Computed values

revPBE+D3(BJ) run on Mg3Zn2HgO6 (C2, no. 5) finished: electron effective mass = 0.24 m_0